a-SiO2 terminated by OH at an areal density of 4.1 nm⁻², band of the O-H stretch of hydrogen-bonded OH bonded to Si (the higher in wavenumber of 2 such; one mode per cell) at the reacting site after the step O-H* + O-Ru(C5H5)* → (O)2Ru* + CpH (earlier: RuCp2 binds at O-H and loses Cp as CpH), slab model with a cell area of 1.5 nm² by DFT-PBEsol (remark: not checked against measurements; one small patch, and a learned potential made the glass; the product may have lower forms) => infrared intensity (per cell, field normal to the surface) 1.4 km/mol
theta-Al2O3 (C2/m, no. 12), nitrogen-for-oxygen substitution adjacent to an aluminum vacancy defect, charge +1, spin 1/2, on the Al site with 4 O at a mean 1.77 Å and the O site with 3 Al at a mean 1.83 Å, about C1 symmetry, nucleus: Al with 6 O at 1.83 to 2.00 Å, 2.7 Å from the atom with the most spin by DFT-HSE06 (remark: the isotropic part lacks core polarization) => principal ²⁷Al hyperfine value (smallest in size) 31.6 MHz, principal ²⁷Al hyperfine value (middle in size) 32.0 MHz, principal ²⁷Al hyperfine value (largest in size) 43.3 MHz
monoclinic HfO2, barium-for-hafnium substitution adjacent to an oxygen vacancy defect, 3-fold Hf-coordinated O site, mean distance 2.08 Å, total magnetic moment 0 μB for q = 0 and 1 μB for q = -1 by DFT-HSE06 => transition level above valence band (0/-1) 4.69 eV, transition level below conduction band (0/-1) 1.03 eV
reaction Ru(CO)4* + O* → Ru(CO)3* + CO2* on Ru(0001) precovered with 10.1 O per nm², periodic surface cell of 1.59 square nanometres by r2SCAN+rVV10//rev-vdW-DF2 (remark: the same calculation in rev-vdW-DF2 missed its lab check on clean surfaces' barriers; a ligand is bound by another atom than usual; the barrier may be too high, as the path starts above the reactants' lowest state; the barrier may be too low, as DFT didn't follow the whole path; DFT didn't follow the whole path) => activation barrier from the separately adsorbed reactants 2.29 eV